Formula & Space group & Case & Theory & Remark & Result \\
\hline
amorphous In-Ga oxide (In:Ga = 3:1) & - & In atom (bonded to 6 O; 2.66 Å from the defect) at an O vacancy (charge 0; the missing O was bonded to 2 In and 2 Ga; nearest metals Ga at 1.5 Å, Ga at 1.7 Å, In at 2.5 Å, In at 2.7 Å and In at 3.6 Å) & DFT (r2SCAN) & such values missed their lab check, which had only other elements; a learned potential made the glass & ¹¹⁵In C_Q 252 MHz; electric-field-gradient (EFG) asymmetry η 0.55 \\
the reaction cyclo[CH(O)CHCHCHCHCH]* → cyclo[CCHCH(O)CHCHCH]* + H* on W(110) & - & - & harmonic transition-state theory on r2SCAN+rVV10//rev-vdW-DF2 & the same calculation in rev-vdW-DF2 missed its lab check on barriers & log10(k_f/s⁻¹) at 200 °C 7.7; log10(k_f/s⁻¹) at 300 °C 8.6; log10(k_f/s⁻¹) at 400 °C 9.3; log10 of the reverse rate constant in s⁻¹ at 300 °C, per site at unit coverages 2.0 \\
amorphous In-Ga-Zn oxide (In:Ga:Zn = 2:1:3) & - & O atom (bonded to 3 In; to 2 In and 1 Ga without the defect; 2.89 Å from the defect) at interstitial H (charge -1; as a hydroxyl; nearest metals In at 2.5 Å, In at 2.5 Å, Zn at 2.9 Å, In at 2.9 Å and Zn at 3.0 Å) & HSE06 on r2SCAN geometries & such values missed their lab check; a learned potential made the glass; metals trap two of the electrons, and in HSE06 such forms are almost never as stable as charge +1; includes a lasting rearrangement of the glass & ¹⁷O quadrupole coupling C_Q (eQV_zz/h) 5.80 MHz \\
In2O3 with an amorphous structure & - & O atom (bonded to 3 In; 3.17 Å from the defect) at an O vacancy holding two H (charge 0; as two H on metals; the missing O was bonded to 4 In; nearest metals In at 2.1 Å, In at 2.2 Å, In at 2.4 Å, In at 2.9 Å and In at 3.9 Å) & HSE06 on r2SCAN geometries & such values missed their lab check; a learned potential made the glass & ¹⁷O quadrupole coupling C_Q (eQV_zz/h) 5.96 MHz \\
wurtzite AlN & P6_3mc & V_Al–Y_Al, charge -3 & DFT (r2SCAN) & such values missed their lab check, which had only other elements & Al 2p binding-energy shift from the defect-free crystal in the initial-state approximation (average of 2 atoms 2.8 Å from the defect center) -1.54 eV; defect-induced change in the 2p binding energy of one aluminum atom 2.9 Å from the center of the defect (initial-state model, relative to the perfect crystal) -1.66 eV; defect-induced change in the 2p binding energy of one aluminum atom 3.3 Å from the center of the defect (initial-state model, relative to the perfect crystal) -1.62 eV; defect-induced change in the 2p binding energy of one aluminum atom 3.4 Å from the center of the defect (initial-state model, relative to the perfect crystal) -1.10 eV; defect-induced change in the 2p binding energy of one aluminum atom 3.9 Å from the center of the defect (initial-state model, relative to the perfect crystal) -1.66 eV; Al 2p binding-energy shift from the defect-free crystal in the initial-state approximation (average of 2 atoms 4.1 Å from the defect center) -1.56 eV \\
α-cristobalite SiO2(101) slab with single (Q3) silanols at a coverage of 4.9 nm⁻² & - & surface O atom (bonded to H and Si, and to Sr of the adsorbate; 0.4 Å below the adsorbate-free surface's top heavy atom) beside intact adsorbed Sr(C5Me5)2, coverage 0.61 per nm² & PBEsol ΔSCF on r2SCAN+rVV10 geometries & its lab check passed, but had no case like this; at best metastable, as a reacted form is lower & O 1s core-level binding energy (CLBE, from the surface's pre-adsorption vacuum level, aligned to one measured peak) 537.20 eV; O 1s binding energy shift relative to the substrate peak -0.74 eV \\
zincblende GaAs & F-43m & V_As–Mg_Ga, charge +2, atom: As with 3 Ga at 2.42 to 2.45 Å and 1 Mg at 2.49 Å, 2.5 Å from the defect & HSE06 ΔSCF on r2SCAN geometries & such values missed their lab check; one k-point can split like atoms by about 0.3 eV & As 3d binding energy shift with respect to the pristine bulk 0.02 eV \\
beta-Si3N4 & P6_3/m & Si_N–Hf_Si, in its lowest form at each charge & DD-r2SCAN & the supercell may bias an open shell's anisotropy; not checked against measurements & change in formation energy per unit tensile biaxial strain in the (001) plane for charge state -2 with the Fermi level at the valence band maximum -417 meV/%; minimum ∂E_form/∂ε over orientations, uniaxial tension along [100] with lateral relaxation, charge state -2, Fermi level at E_v -207 meV/%; max ∂E_form/∂ε for [100] uniaxial stress, tension positive, maximum taken over orientations, charge state q = -2, ε_F = VBM 24 meV/% \\